Computed values

| Formula | Case | Method | Remark | Log10 of the rate of crossing the barrier in s⁻¹ (from the gas at 1 Torr, per free site, 400 °C) | Log10 of the rate of crossing the barrier in s⁻¹ (from the gas at 1 Torr, per free site, 600 °C) | Log10 of the rate of crossing the barrier in s⁻¹ (from the gas at 1 Torr, per free site, 800 °C) | Log10 of the rate of crossing the barrier in s⁻¹ (from the gas at 1 Torr, per free site, 1000 °C) | Log10 of the rate constant of crossing the barrier in s⁻¹ (from the adsorbed state, 400 °C) | Log10 of the rate constant of crossing the barrier in s⁻¹ (from the adsorbed state, 600 °C) |
|---|---|---|---|---|---|---|---|---|---|
| otherwise H-terminated Si(110) | reaction Si3H8(g) → SiH(SiH3)2* + H* (dissociative adsorption) at two bonded surface atoms (bare Si and bare Si), slab model with a 1.25 nm² lateral cell | transition-state theory on HSE06-D3(BJ)//r²SCAN+rVV10 with a ωB97M-V cluster correction | r2SCAN+rVV10 missed its lab check on barriers | 1.8 | 1.5 | 1.4 | 1.4 | 9.1 | 9.9 |